Ag2Sc2HfS6 (space group P-31m, No. 162) by r²SCAN -> computed direct band gap 1.62 eV, computed E_gap with SO coupling 1.24 eV
C10H8CuN2O6V2 (space group P-1) by r2SCAN+rVV10 -> n(N 2p) per atom summed over filled states 3.6, occupied N 2p band center relative to the valence band maximum -5.16 eV, n(H 1s) per atom summed over filled states 0.7, occupied H 1s band center relative to the valence band maximum -6.19 eV, n(Cu 3d) per atom summed over filled states 9.2, occupied Cu 3d band center relative to the valence band maximum -2.13 eV
Ba2HfP2N6 (space group R-3m, No. 166) by r2SCAN shifted to the HSE06 gap -> long-wavelength limit of the optical refractive index n∞ 2.29, ε_inf 5.25, real part of the complex refractive index at 589 nm 2.38, long-wavelength Δn 0.275, birefringence at 589 nm 0.320, threshold energy for direct absorption of 1 per micrometer 3.87 eV
Ca8As5Br (space group I-4, No. 82) by r2SCAN+rVV10 -> ΔE_hull 0.0 meV/atom, E_coh 3.98 eV per atom, theoretical density 3.62 g/cc
Cs3H2I3 (space group P-1, No. 2) by r2SCAN+rVV10 -> Vzz(H) 2.93 ×10²¹ V/m², asymmetry parameter of the electric field gradient at H 0.07, absolute value of eQV_zz/h at the hydrogen nucleus 0.203 MHz, maximum hydrogen nuclear quadrupole resonance (NQR) frequency 0.155 MHz
CuZn2F6 (space group P4_2/mnm, No. 136) by HSE -> computed energy band gap 4.43 eV
Y5In2Te2 (space group Cmce, No. 64) by r2SCAN+rVV10 -> average partial charge on yttrium by Bader partitioning 1.47 e, average partial charge on indium by Bader partitioning -2.02 e, average partial charge on tellurium by Bader partitioning -1.65 e
Cs4NaCuO2Se (space group P4/mmm, No. 123) by r2SCAN+rVV10 -> E_f -1.19 eV per atom